First-principles data

Formula  Space group  System  Theory  Remark  Result
Pd$_{12}$V  Im$\bar{3}$  substitutional gold impurity at the palladium site ($\mathrm{Au_{Pd}}$), 1 in 24  DFT-LDA  doubtful: it includes the strain energy of another functional's geometry  energy of substitution -0.07 eV
LiNbO3-type lithium metatantalate  -  substitutional germanium impurity at the oxygen site (GeO), 1 in 24  r2SCAN+D3(BJ)  -  energy of substitution 9.85 eV
BaAg2SnTe2SSe  P1  -  DFT (PBEsol)  -  hole conductivity effective mass (directional harmonic mean) 0.428 mₑ
GaAu$_2$Y$_3$  P4/mmm  (110) surface plane, 10.0 Å film  HSE06 hybrid DFT  -  theoretical bandgap energy 0.00 eV
MgZnO2  P2/m  neutral O vacancy (next to 5 Mg and 1 Zn), 32-atom cell  r2SCAN meta-GGA  -  average outward displacement of the defect's nearest neighbors -0.018 angstrom; largest displacement of a host atom 0.513 angstrom
GaZn$_2$Ca$_3$  P4/mmm  (110) surface plane, 7.6 Å film  r2SCAN meta-GGA  -  mean distance to the closest neighbouring atom 3.099 angstrom; slab thickness d between the centres of the outermost atoms 5.324 angstrom; minimum nearest-neighbour distance 3.015 angstrom
MgZr2Rh  P4mm  -  DFT (PBEsol)  -  density of states within about 0.4 eV of the Fermi energy 0.581 states/eV per atom
TmNi2P2  I4/mmm  (100) surface, 3.8 Å film  MACE-MPA-0 (machine-learned potential)  -  specific surface energy 1.49 J m⁻²
pyroxene-type GaBiO$_3$  -  substitutional arsenic impurity at the bismuth site (AsBi), 1 in 8  SevenNet-0 (machine-learned potential)  -  energy of substitution 0.66 eV
SnCd$_2$S$_2$Se  P3m1  (11$\bar{2}$0) surface plane, 9.9 Å film  HISS  -  VBM depth below vacuum 5.12 eV
Rh$_3$Mn$_2$Ge  -  (010)-cut slab, about 13 Å thick (on the ordered crystal's own axes), with Fe for the outermost Mn  HSEsol  -  workfunction 4.76 eV
MnS2  R-3m  sheet, 2 layers  rev-vdW-DF2  -  mean distance to the closest neighbouring atom 2.318 angstrom; vertical height h between the lowest and highest atoms 8.480 angstrom; mean interlayer distance 5.777 angstrom